Computed values

Within r2SCAN, K3Na2AlF9 in P-3m1 is found to have a spin-wave stiffness coefficient of 113 meV Å² and a micromagnetic exchange constant of 0.22 pJ/m.
Within r2SCAN, V₃Fe in Fm3̄m, #225 is found to have a spin-wave stiffness coefficient of 2640 meV Å² and a micromagnetic exchange constant of 14 pJ/m.
Within r2SCAN, Rh₂AsO₆ in P4₂/mnm, #136 is found to have a spin-wave stiffness coefficient of 216 meV Å² and a micromagnetic exchange constant of 0.92 pJ/m.
VMnSi₄ in C2/m, #12 was studied in r2SCAN, where its spin-wave stiffness coefficient equals 785 meV Å² and its micromagnetic exchange constant equals 3.0 pJ/m.
SrPtSbO₆ in P312, #149 was studied in r2SCAN, where its spin-wave stiffness coefficient equals 374 meV Å² and its micromagnetic exchange constant equals 1.2 pJ/m.
Y2Co3Si in R-3m was studied in r2SCAN, where its spin-wave stiffness coefficient equals 939 meV Å² and its micromagnetic exchange constant equals 11 pJ/m.
Within r2SCAN, Na₂CdInO₄ in P2/m, #10 is found to have a spin-wave stiffness coefficient of 668 meV Å² and a micromagnetic exchange constant of 2.7 pJ/m.
Ba₃Sc₂ZrO₉ in P3̄m1, #164 was studied in r2SCAN, where its spin-wave stiffness coefficient equals 826 meV Å² and its micromagnetic exchange constant equals 3.0 pJ/m.
Within r2SCAN, Cs₂CrAs₂ in Ibam, #72 is found to have a spin-wave stiffness coefficient of 271 meV Å² and a micromagnetic exchange constant of 1.2 pJ/m.
Within r2SCAN, CsCl-type LaCd is found to have a spin-wave stiffness coefficient of 645 meV Å² and a micromagnetic exchange constant of 1.9 pJ/m.
Rb₂GaTe₃O₁₂ in R3̄m, #166 was studied in r2SCAN, where its spin-wave stiffness coefficient equals 634 meV Å² and its micromagnetic exchange constant equals 0.98 pJ/m.
NiIr₂Zn in C2/m, #12 was studied in r2SCAN, where its spin-wave stiffness coefficient equals 823 meV Å² and its micromagnetic exchange constant equals 7.9 pJ/m.
ScHfCo₄ in F4̄3m, #216 was studied in r2SCAN, where its spin-wave stiffness coefficient equals 317 meV Å² and its micromagnetic exchange constant equals 6.3 pJ/m.
C15 NbCo₂ was studied in r2SCAN, where its spin-wave stiffness coefficient equals 458 meV Å² and its micromagnetic exchange constant equals 16 pJ/m.